Simulation summary

Task: estimate the SevenNet-l3i5 (machine-learned potential) result for the (110) L10 CoNi surface (P4/mmm) (5.1 Å thick layer).
Answer: surface energy σ 2.49 J m-2

Q: What does r²SCAN give for the (100) MgRh₂Zn₂ surface (P4/mbm) (3.4 Å thick layer)?
A: The mean NN distance is 2.516 Å, the slab thickness between the outermost nuclei is 2.848 Å and the minimum interatomic distance is 2.499 Å.

Task: estimate the PBEsol+DMFT result for Ta₂Nb₂CrN₅ (I4mm) (remark: not the ground state).
Answer: maximum long-time d-shell magnetic moment in the paramagnetic phase 2.909 μB and max. instantaneous d moment 3.137 μB

Task: estimate the r²SCAN result for ordered InGa₀.₅Al₀.₅O₃ (P1).
Answer: lattice parameter a 3.196 Å, unit-cell edge length b 5.949 Å and cell length c 6.362 Å

Task: estimate the optB88-vdW result for Zr substituting for Ti (14-fold site) in HfTi3Al2 (P-3m1) (16.7% Zr).
Answer: mean density of states in a window of roughly ±0.4 eV centred on EF 0.988 states/eV per atom

Q: What does r²SCAN give for Mg₂YIn₃ (Cmmm)?
A: The ΔHf is -0.38 eV per atom.

Q: What does r²SCAN give for the (11-20) BeHgZn₂S₄ surface (R3m) (5.6 Å thick layer)?
A: The surface energy σ is 0.39 J m-2.

Task: estimate the PBEsol result for Cd2Zn4STe4Se (Cm).
Answer: calculated bandgap energy 0.49 eV

Task: estimate the PBEsol result for the (110) CrIr₂Zn surface (P4/mmm) (3.8 Å thick layer).
Answer: mean NN distance 2.452 Å, slab thickness between the outermost nuclei 2.165 Å and minimum interatomic distance 2.379 Å

Task: estimate the PET-OMAD-S (machine-learned potential) result for ordered In₀.₂₅Al₀.₁₂₅Ga₀.₆₂₅P₀.₇₅Sb₀.₂₅ (Cm).
Answer: bulk modulus K 65 GPa

Task: estimate the MACE-MPA-0 (machine-learned potential) result for the (001) MgIrO₄ surface (P2₁/c) (10.0 Å thick layer).
Answer: surface energy σ 0.98 J m-2

Q: What does PBEsol give for Ag₇Sn₃ (C2/m)?
A: The mean density of states in a window of roughly ±0.4 eV centred on EF is 0.309 states/eV per atom, the Hill-averaged shear modulus GH is 18.30 GPa, the polycrystalline Young's modulus (Hill) is 51.54 GPa, the ν (Hill average) is 0.408, the longitudinal wave speed cL in a polycrystal is 3.458 km s⁻¹ and the vt (polycrystal) is 1.363 km s⁻¹.

Q: What does LDA give for a neutral Si self-interstitial (Siᵢ) in silicon monophosphide (SiP) (P-3m1) (P-rich environment, 36 atoms per supercell) (remark: doubtful: it includes the strain energy of another functional's geometry)?
A: The formation enthalpy is 2.44 eV.

Task: estimate the r²SCAN result for neutral H at an interstitial site (Hᵢ) in Ni₈Si (I4/mmm) (supercell size: 27 atoms).
Answer: maximum change in position of a host atom 0.040 Å

Q: What does HISS give for the (100) Ni₄Zn₃Ge surface (I4/mmm) (3.8 Å thick layer)?
A: The calculated bandgap energy is 0.00 eV.

Task: estimate the r²SCAN result for the (010) ZrTi₂SiO₈ surface (Cmmm) (9.7 Å thick layer).
Answer: calculated smallest direct gap 1.496 eV

Q: What does PBEsol give for the (110) surface of V5W4Ru (P4/mmm) (8.6 Å film)?
A: The mean density of states in a window of roughly ±0.2 eV centred on EF is 0.849 states/eV per atom.

Task: estimate the r²SCAN result for a Nb dopant on a Te site (Nb_Te) in Li₂SiTeO₆ (R3) (site fraction 1/7).
Answer: net spin magnetization integrated over the cell 1 μB and largest single-site spin moment (m_max) 0.143 μB

Task: estimate the LDA result for As substituting for Pd in PdNiGe (P4/nmm) (1 in 8) (remark: doubtful: it includes the strain energy of another functional's geometry).
Answer: substitution energy E_sub 2.35 eV

Task: estimate the rev-vdW-DF2 result for a nanosheet of Na₂HfI₆ (R-3) (2 ML).
Answer: CBM depth below vacuum 4.27 eV

Q: What does PBEsol give for Li₈TeSe₃O₁₆ (P2)?
A: The low-frequency dielectric constant is 10.0.

Task: estimate the r2SCAN+rVV10 result for a Pd dopant on a Sn site (Pd_Sn) in distrontium stannate (Sr₂SnO₄) (P4₂/ncm) (site fraction 1/4).
Answer: substitution energy E_sub 4.26 eV

Task: estimate the PBEsol result for a slab model of the (001) surface of VPd (roughly 12 angstroms thick).
Answer: lattice parameter a 3.058 Å, mean NN distance 2.571 Å and thickness d from the bottommost to the topmost atom 10.13 Å

Task: estimate the PET-OMat-S (machine-learned potential) result for SrGaAlSe₄ (P4/nbm).
Answer: ΔHf -1.16 eV per atom